Calculated properties

crystal	space group	theory	result
ordered Si0.25Ge0.75C	Cm	HSE06	average nearest-neighbor distance around Si (CN = 4) 1.906 angstrom; average nearest-neighbor distance around Ge (CN = 4) 1.968 angstrom
Ni4Al2Si5Ge	P1	r2SCAN	average nearest-neighbor distance around Si (CN = 4) 2.392 angstrom
SnSi2Se6	C2/c	HSE06	average nearest-neighbor distance around Si (CN = 4) 2.282 angstrom
Ba4Mg4Si3Ge	Pm	r2SCAN	average nearest-neighbor distance around Si (CN = 4) 2.898 angstrom; average nearest-neighbor distance around Ge (CN = 4) 2.921 angstrom
SrMn2SiGe	Cmcm	r2SCAN	average nearest-neighbor distance around Si (CN = 4) 2.533 angstrom
Cd2Si2P3As	C2	HSE06	average nearest-neighbor distance around Si (CN = 4) 2.278 angstrom
PbSiGe16C2	Pm	PBEsol	average nearest-neighbor distance around Si (CN = 4) 2.379 angstrom; average nearest-neighbor distance around Pb (CN = 4) 2.647 angstrom
Sc2SiGeO7	P21	r2SCAN	average nearest-neighbor distance around Si (CN = 4) 1.633 angstrom; average nearest-neighbor distance around Ge (CN = 4) 1.739 angstrom